First-principles data

tetragonal Ge2PbPt3Ti3 (No. 119) by HSE06 → theoretical band gap 1.29 eV
SrCaAgBi (F-43m) by HSE12s → theoretical band gap 0.21 eV
In4Ga2As3Sb3 (P3m1) by r2SCAN → theoretical band gap 0.00 eV
rhombohedral CdMgTe3Zn (No. 160) by HSEsol → theoretical band gap 1.93 eV